Within DFT-LDA, ordered Sc₀.₅Al₀.₅N (P4/mmm) ((001) biaxial strain, ε∥ = +3.6%, ε⊥ = 0) is found to have an energy relative to the unstrained cell of 40.77 meV/atom and a mean in-plane stress, positive in tension of 16.72 GPa.
ScAlPAs (R3m) (biaxially strained by +1% in the (112̄0) plane) was studied in r²SCAN+D3(BJ)-ATM, where its energy relative to the unstrained cell equals 1.843 meV/atom and its mean in-plane stress, positive in tension equals 1.230 GPa.
Within MACE-MPA-0 (machine-learned potential), GaAl₅N₅P (P3m1) (biaxially strained by +2% in the (0001) plane) is found to have an energy relative to the unstrained cell of 8.672 meV/atom and a mean in-plane stress, positive in tension of 5.782 GPa.
ordered BaMg₀.₅Cd₀.₅ZnSe₃ (C2/m) (biaxially strained by +1.6% in the (010) plane) was studied in r²SCAN, where its energy relative to the unstrained cell equals 2.582 meV/atom and its mean in-plane stress, positive in tension equals 0.969 GPa.
Within rVV10, CdI2-type hafnium disulphide (sheared by +3% between the [11̄00] and [112̄0] axes) is found to have an energy relative to the unstrained cell of 3.581 meV/atom and a shear stress of 1.688 GPa.
Within PET-MAD-S 1.6 (machine-learned potential), ordered BeZnTe₀.₅Se₁.₅ (Pm) ((100) biaxial strain, ε∥ = +2%, ε⊥ = 0) is found to have an energy relative to the unstrained cell of 7.669 meV/atom and a mean in-plane stress, positive in tension of 2.769 GPa.
ordered Mg₀.₂₅Hg₀.₂₅Zn₀.₅Se (P4̄m2) (biaxially strained by -4.5% in the (001) plane) was studied in GGA-PBEsol, where its energy relative to the unstrained cell equals 19.85 meV/atom and its mean in-plane stress, positive in tension equals -2.974 GPa.
Within optB88-vdW, CsClF6 (R-3) (+0.8% biaxial strain in the (0001) plane) is found to have an energy relative to the unstrained cell of -0.105 meV/atom and a mean in-plane stress, positive in tension of 0.376 GPa.
Within rVV10, HfTi₂Te₆ (P3̄1m) (biaxially strained by -3% in the (0001) plane) (remark: doubtful) is found to have an energy relative to the unstrained cell of 13.73 meV/atom.
Within GGA-PBEsol, Rb3CdH5 (I4/mcm) (+1.6% biaxial strain in the (001) plane) is found to have an energy relative to the unstrained cell of 0.783 meV/atom and a mean in-plane stress, positive in tension of 0.371 GPa.
Ba₂PbF₆ (Immm) (biaxially strained by +1.6% in the (010) plane) was studied in SevenNet-l3i5+D3(BJ) (machine-learned potential), where its energy relative to the unstrained cell equals 2.983 meV/atom and its mean in-plane stress, positive in tension equals 1.532 GPa.
KMg₄SbBi₂ (P4/mmm) (uniaxial strain ∥ [001]: +2.4%) was studied in r²SCAN, where its energy relative to the unstrained cell equals 1.881 meV/atom and its uniaxial stress, positive in tension equals 0.779 GPa.